1. Aurivillius-phase SBT (space group Cmc21), barium-on-tantalum substitution: DD-RSH-CAM (1+/1-) defect level above the top of the valence band 1.64 eV, (1+/1-) defect level below the bottom of the conduction band 2.79 eV, (1-/3-) defect level above the top of the valence band 2.28 eV, (1-/3-) defect level below the bottom of the conduction band 2.16 eV
2. carbon (C) (space group Fd-3m), substitutional sulfur impurity, net magnetization 0 μB (q = 0), 1 μB (q = -1): HISS (remark: this method missed its lab check) acceptor ionization energy (0/1-) 5.83 eV, (0/1-) defect level below the bottom of the conduction band 0.19 eV
3. InAl3As4 (space group P-43m), interstitial oxygen atom, alloy with an ordered atomic arrangement: DD-RSH-CAM (remark: a lower state may be missing; this method missed its lab check) (0/2-) defect level above the top of the valence band 1.03 eV, (0/2-) defect level below the bottom of the conduction band 1.22 eV
4. HfSiO4 (space group I41/amd), F on O's site next to Y on Hf's site, in its lowest form at each charge: DD-r2SCAN (remark: not checked against measurements) (1+/0) defect level above the top of the valence band 0.73 eV, rate of change with pressure of ET − EV for the (+1/0) level -9 meV/GPa, d(EC − ET)/dp, +1/0 level 33 meV/GPa